Simulation summary

Q: What does r2SCAN+rVV10 give for the reaction O(surface) + Cl2(g) → 2 Cl(surface) + 1/2 O2(g) on bare ZrO2(001) (monoclinic, rearranged, 0.9 O replaced per nm², 2 Cl added per O removed) (1.07 nm² cell) (remark: not checked against measurements)?
A: The mean energy change of the reaction on going from zero to this coverage is -2.45 eV.

Task: estimate the r2SCAN result for an In atom (neighbours O at 2.05, 2.06, 2.08, 2.21 and 2.35 Å; nearest metal In at 3.01 Å; 2.61 Å from the defect) at interstitial H (charge +1; as a hydroxyl; nearest metals In at 2.6 Å, In at 2.6 Å, In at 3.0 Å, In at 3.4 Å and In at 3.4 Å) in amorphous oxide of In and Ga in the atomic ratio 1:1 (remark: such values missed their lab check, which had only other elements; a learned potential made the glass).
Answer: indium-115 quadrupolar coupling C_Q 307 MHz and asymmetry parameter η of the electric field gradient tensor 0.60

Task: estimate the binary-encounter-Bethe (BEB) theory on G0W0 levels//ωB97X-D3(BJ) result for gaseous AlCl2(NMe3) (name: dichloro(trimethylamine)aluminium) (remark: not checked against measurements).
Answer: electron energy at the ionization cross section maximum 68 eV

Q: What does PBEsol on HSE06 geometries give for a fluorine–vacancy defect pair (F_O–Va_Hf) in zircon-type HfSiO4 (charge 0, spin 1/2, about C1 symmetry) (remark: this charge is never the stable one)?
A: The sum of F atomic spin populations is 0.00 electrons, the sum of Hf atomic spin populations is -0.01 electrons, the sum of O atomic spin populations is 1.02 electrons and the sum of Si atomic spin populations is -0.01 electrons.

Q: What does r2SCAN ΔSCF on r2SCAN+rVV10 geometries give for a C atom (bonded to H and 2 O) of intact adsorbed HCOOH on clean Pd(111) (coverage 0.95 per nm²)?
A: The C 1s BE (vs. EF, one-point calibration to experiment) is 287.59 eV.

Task: estimate the r2SCAN+rVV10 result for Ti(0001)-supported Fe3 cluster (lowest form found, unreacted with the surface) (remark: this method missed its lab check; rests on an intact structure that is metastable against reacting with the surface; the slab's magnetism may be an artefact; its magnetic state differs between methods).
Answer: energy gain per atom on clustering of isolated adatoms (positive if clustering is favorable) 0.35 eV, dissociation energy for loss of one atom as an isolated adatom 0.62 eV, E_f/atom, referenced to the bulk metal 0.63 eV and binding energy per atom relative to free atoms (positive = bound) 4.26 eV

Task: estimate the transition-state theory on r2SCAN+rVV10 result for the reaction Si-CH3 + HBr → Si-Br + CH4 of one molecule with one Si-CH3 bond in porous organosilicate glass (SiCOH) with two methyl groups to three Si (modelled as Si27C18O45H54) (at one 1.84 Å bond picked as typical, with the attacked Si bonded to 3 O and 1 C, and the leaving C to 3 H and 1 Si at angles of 110°, 111° and 111° to the bond) (remark: not checked against measurements; the glass is a bond-switching model; no tunnelling or back reaction).
Answer: pre-exponential factor including the ZPE term at 900 °C (log10 of the value in s⁻¹) 12.1

Q: What does DD-PBE0 on HSE06 geometries give for C on N's site next to Ti on Al's site in wurtzite AlN [P63mc] (charge +1, spin 1/2, about C3v symmetry, nucleus: Ti with 3 N at 1.92 Å and 1 C at 1.97 Å, part of the defect, 1.97 Å from the atom with the most spin) (remark: not checked against measurements)?
A: The ⁴⁷Ti QCC is 37.3 MHz.

Task: estimate the DD-PBE0 on HSE06 geometries result for sodium incorporated on the aluminum sublattice in α-Al2O3 [R-3c] (charge +1, spin 3/2, about C3 symmetry, nucleus: Al with 6 O at 1.83 to 2.00 Å, 1.86 Å from the atom with the most spin, mean of 3 alike) (remark: the ground state is unsure; the sign means little, as η is near 1).
Answer: ²⁷Al quadrupolar coupling constant -2.20 MHz

Task: estimate the PBEsol result for Hf0.5Zr0.5O2:(La,W) in the polar Pca2₁ phase, on 6.25% and 3.12% of cation sites respectively (stress-free, one quasi-random Zr15Hf14La2WO64 cell, single domain, axis 1 the long one and 3 along the polarization as counted from fluorite) (remark: not checked against measurements).
Answer: stiffness matrix element C44 81 GPa, stiffness matrix element C55 76 GPa and stiffness matrix element C66 111 GPa

Task: estimate the optB88-vdW//rev-vdW-DF2 result for the reaction Ir(C2H4)2(Cp)* → Ir(C2H4)(Cp)* + C2H4* on Ir(211) precovered with 7.7 CO per nm² (1.82 nm² cell) (remark: the same calculation in rev-vdW-DF2 missed its lab check on clean surfaces' barriers).
Answer: activation barrier relative to the adsorbed reactant 0.02 eV

Q: What does RPBE on rescaled rev-vdW-DF2 geometries give for Cu in place of one Ti atom 2.2 Å below the TiN(100) surface (remark: the same calculation in rev-vdW-DF2 missed its lab check on pure metals)?
A: The substitutional energy of Cu at the Ti site (μ_Cu and μ_Ti from the pure solids) is 4.07 eV and the segregation energy relative to the equivalent site 4.2 Å below the surface (negative if this site is favored) is -0.36 eV.

Q: What does r2SCAN on HSE06 geometries give for a scandium–titanium defect pair (Sc_Hf–Ti_Hf) in ferroelectric orthorhombic HfO2 (charge 0, spin 1/2, about C1 symmetry, nucleus: O with 3 Hf at 2.02 to 2.20 Å, 2.59 Å from the atom with the most spin) (remark: a lower, rearranged state exists; the electron may be partly the host's own; in a test radical the isotropic part was over 25% off the all-electron value)?
A: The isotropic ¹⁷O hyperfine constant A_iso is -16.2 MHz and the ¹⁷O dipolar hyperfine coupling T (A∥ = a_iso + 2T) is -14.7 MHz.

Q: What does r2SCAN give for an O atom (bonded to 3 Ga; 3.40 Å from the defect) at an O vacancy holding one H (charge -1; as H on metal; the missing O was bonded to 3 Ga and 1 Zn; nearest metals Ga at 1.5 Å, Ga at 1.8 Å, Zn at 2.2 Å, Ga at 2.4 Å and Zn at 3.4 Å) in amorphous InGaZnO_x (In/Ga/Zn molar ratio 1/4/1) (remark: not checked against measurements; a learned potential made the glass; it may ionize in a larger cell; metals trap two of the electrons, and in HSE06 such forms are almost never as stable as charge +1; without the cell's charged background, about 0.2 eV higher per unit of positive charge; with the core hole its sign may differ)?
A: The O 1s binding energy shift in the initial-state approximation, relative to the O mean in the pristine film is -0.36 eV and the initial-state oxygen 1s core-electron binding energy minus that of the same atom without the defect is -0.06 eV.

Q: What does ωB97M-V/C-PCM//B3LYP-D4 with no outer waters give for the reaction [Ce(H2O)8]³⁺ + H2P2O7²⁻ ⇌ [Ce(H2P2O7)(H2O)7]⁺ + H2O in aqueous solution (ligand, in any protonation state: pyrophosphate) (remark: the same calculation in ωB97M-V/SMD missed its lab check)?
A: The log K for binding at 25 °C is 27.5.

Q: What does DD-PBE0 give for N occupying the oxygen site in underdense a-InGaZnO4 (ρ = 4.75 g cm⁻³) (at an O site originally bonded to Ga at 1.84 Å, In at 2.04 Å, In at 2.11 Å) (remark: a learned potential made the glass; not checked against measurements, and a related check on crystals missed; a single hole may be bound too weakly; one site in one model)?
A: The (+1/0) level's depth below the conduction band minimum is 1.01 eV and the (+1/0) level relative to the valence band maximum is 3.07 eV.

Q: What does HSE06 on r2SCAN geometries give for cubic SrTiO3 (Pm-3m) with H on 2.08% of the O sites (1.0×10²¹ cm⁻³) (periodic array of neutral dopants, at the undoped r2SCAN lattice, no spin-orbit coupling) (remark: not checked against measurements)?
A: The ΔE on doping of the lowest split VBM level is -0.259 eV, the VBM spectral weight (lowest split component) is 15 %, the shift caused by doping in the second lowest of the levels split from the top of the valence band is -0.055 eV, the SW of the 2nd-lowest VBM sublevel is 45 %, the third-lowest valence band edge sublevel shift on doping is -0.007 eV and the SW of the third-lowest valence-band-edge sublevel is 33 %.

Q: What does LAK on r2SCAN geometries give for an O atom (bonded to 4 In; 1.92 Å from the defect) at interstitial H (charge +1; as a hydroxyl; nearest metals In at 2.6 Å, In at 2.7 Å, In at 2.8 Å, In at 2.9 Å and In at 2.9 Å) in non-crystalline In2O3 (remark: such values missed their lab check; a learned potential made the glass)?
A: The oxygen-17 quadrupolar coupling C_Q is -1.95 MHz.

Q: What does PBEsol on r2SCAN geometries give for Ag_i in amorphous HfO2 (charge +1, Fermi level at mid-gap, mean over cells' lowest sites) (remark: not checked against measurements; a learned potential made the glass; the glass settled further in some cells)?
A: The formation energy in the Ag-rich limit (bulk Ag reference) is 1.30 eV and the solution energy with a gas-phase Ag atom as reference is -1.78 eV.

Task: estimate the rev-vdW-DF2 result for the band of the in-plane vibration of H bonded to three Ru (the 3rd highest in wavenumber of 3 such; 2 modes per cell) at the reacting site after the step SiH2Cl* → SiH2* + Cl* (earlier: SiH2Cl2 dissociates at its bond to Cl) on clean Ru(0001) (1.0 nm² cell) (remark: such values missed their lab check in r2SCAN+rVV10; two H had left the Si atom beforehand, which the equation doesn't show; the product may have lower forms).
Answer: mean harmonic wavenumber weighted by IR intensity 737 cm⁻¹

Task: estimate the HISS result for beryllium incorporated on the silicon sublattice in 3C-SiC [F-43m] (net spin 1 μB at charge -1 and 0 μB at charge -2) (remark: such values missed their lab check).
Answer: reorganisation energy λ for q = -1, starting at the q = -2 equilibrium geometry 0.75 eV, Huang-Rhys parameter for charge state -1, from the relaxed geometry of charge state -2 12, effective vibrational energy ħΩ of the charge -1 state along the -1/-2 configuration coordinate 57 meV, reorganisation energy λ for q = -2, starting at the q = -1 equilibrium geometry 0.89 eV, Huang-Rhys parameter for charge state -2, from the relaxed geometry of charge state -1 12 and effective vibrational energy ħΩ of the charge -2 state along the -1/-2 configuration coordinate 73 meV

Q: What does HSE06 ΔSCF on r2SCAN+rVV10 geometries give for an O atom (bonded to C, and to 2 La of the surface) of intact adsorbed acetic acid on hydroxylated hexagonal La2O3(0001) (10.0 OH/nm²) (coverage 0.83 per nm²) (remark: not checked against measurements; one of several forms of this termination; the surface is metastable, as it has a lower form; at best metastable, as a reacted form is lower; a bond of the surface opens; a little less sure, as it converged slowly)?
A: The EB(O 1s) − EB(O 1s, O bonded to C in AcOH gas) is -3.98 eV.

Task: estimate the r2SCAN+rVV10//rev-vdW-DF2 result for the reaction Ni(iPr-amd)2* + H* → Ni(iPr-amd)* + HiPr-amd* on Al-terminated Ni2Al3(10-11) (HiPr-amd: N,N'-diisopropylacetamidine, iPr-amd: N,N'-diisopropylacetamidinate) (remark: the same calculation in rev-vdW-DF2 missed its lab check; the barrier may be far too high, as the path may not begin at the reactant's lowest pose).
Answer: Ea relative to separately adsorbed reactants 1.87 eV

Q: What does LAK on r2SCAN geometries give for rutile GeO2 (P42/mnm) doped with F on 3.12% of the O sites (2.2×10²¹ cm⁻³) (periodic array of neutral dopants, at the undoped r2SCAN lattice, no spin-orbit coupling) (remark: not checked against measurements)?
A: The doped-to-undoped band velocity ratio at the Fermi surface, corrected for supercell band folding is 0.99, the spectral weight of the unfolded band at the Fermi surface is 96 %, the relative F weight in the band's Fermi-surface states is 1.3 % and the projected weight of the undoped band on the atom to be replaced, at the Fermi surface is 1.4 %.

Q: What does binary-encounter-Bethe (BEB) theory on G0W0 levels//ωB97X-D3(BJ) give for gaseous GeCl(NMe2) (name: chloro(dimethylamido)germanium) (remark: not checked against measurements)?
A: The electron energy at the ionization cross section maximum is 68 eV.

Q: What does r2SCAN+rVV10 give for the reaction NH2(g) + H* → NH3(g) (abstraction by a radical) at a surface N adatom on H-covered InN(0001)-2×2 with N adatoms (1.30 nm² cell) (remark: not checked against measurements)?
A: The reaction energy with both reactants and products at infinite separation is -0.05 eV, the reaction energy from separated reactants to adsorbed products, before desorption is -0.91 eV and the desorption energy E_des (gaseous product) is 0.85 eV.

Task: estimate the LC-ωPBE result for an O vacancy in the near-interface region of SiO2 on polar-face 4H-SiC (3.1 Å into the amorphous SiO2 from interface 1, the Si face, (0001), of 4H-SiC against SiO2, total charge 0, reaction: Si-Si + a free H atom → Si• + H-Si, or a bridge of H) (remark: one path at one site in one model; not checked against measurements).
Answer: barrier height for the reverse reaction 2.35 eV

Q: What does HSE06 give for P on O's site in wurtzite ZnO [P63mc] (net spin 0 μB at charge +7 and 1 μB at charge +6) (remark: it has rearranged away from the named sites; the same atoms are lower as another defect; an unsure charge correction)?
A: The ΔQ (+7/+6) is 9.52 amu^½ Å and the largest atomic displacement between the +7 and +6 charge states is 0.76 Å.

Task: estimate the r2SCAN+rVV10 result for t-phase HfO2 (space group P42/nmc) with 6.25 cation% Al and 6.25 cation% Ta (clamped to the polar phase's (001) plane at -2% biaxial strain, in its own lowest orientation, one quasi-random Hf28Al2Ta2O64 cell) (remark: this method missed its lab check; the tetragonal cell is distorted, and is tetragonal only on average).
Answer: ΔE relative to the polar Pca2_1 film 22.5 meV per formula unit

Task: estimate the r2SCAN-D4//ωB97X-D3(BJ) result for gaseous Rh(NH2)2F4 (remark: the doublet is spin-contaminated, so the true gap may be twice this).
Answer: E(S = 1/2) − E(S = 3/2) 42.5 kJ mol⁻¹

Q: What does TASK on r2SCAN geometries give for GaAlAs2 (P-4m2) with Cd on 12.5% of the Al sites (1.4×10²¹ cm⁻³) (ordered alloy, periodic array of neutral dopants, at the undoped r2SCAN lattice, no spin-orbit coupling) (remark: the same calculation in HSE06 missed its lab check)?
A: The calculated host band gap change from the same number of free holes alone (jellium countercharge, no dopant atoms) is 0.029 eV, the conductivity effective mass of the undoped host with an equal hole concentration in jellium is 0.507 m₀ and the bare plasma energy of the undoped host with the same number of holes in jellium is 1.93 eV.

Task: estimate the PBE0-D3(BJ)/SMD//B3LYP-D4 with no outer waters and a literature proton hydration energy result for the aqueous equilibrium [Ni(C10H12N2O8)(H2O)]²⁻ ⇌ [Ni(C10H12N2O8)(OH)]³⁻ + H⁺ (ligand, in any protonation state: ethylenediaminetetraacetate) (remark: the same calculation in ωB97M-V/SMD missed its lab check; the method's mean absolute error on like measurements is 4.1 log units; a species may have a lower form).
Answer: acid ionization constant (pK_a) at 25 °C 20.8